Simulation summary

r2SCAN+U+rVV10 gives CrNaCs2Br6 [P-3m1, trigonal] a field gradient Vzz (Cs) of 4.30 ×10²¹ V/m², a field gradient's asymmetry (Cs) of 0.00, a quadrupole coupling size (Cs) of 0.357 MHz, a highest NQR line (Cs) of 0.076 MHz, a field gradient Vzz (Na) of -0.32 ×10²¹ V/m² and a field gradient's asymmetry (Na) of 0.00.

r2SCAN+rVV10 predicts that ZnCuAgSiTe4 [I-4, tetragonal] has a field gradient Vzz (Zn) of 1.99 ×10²¹ V/m², a field gradient's asymmetry (Zn) of 0.00, a quadrupole coupling size (Zn) of 5.88 MHz, a highest NQR line (Zn) of 1.76 MHz, a field gradient Vzz (Si) of 0.26 ×10²¹ V/m² and a field gradient's asymmetry (Si) of 0.00.